Calculated properties

Calculations on In on the Hf site in orthorhombic HfO₂ in Pca2₁, No. 29 (charge +1, spin 1, about C1 symmetry, nucleus: Hf with 7 O at 2.04 to 2.21 Å, 2.18 Å from the atom with the most spin) with r2SCAN on HSE06 geometries (remark: a lower, rearranged state exists; the electron may be partly the host's own) yield a net spin on the atom (in its Voronoi cell) of -0.015 electrons.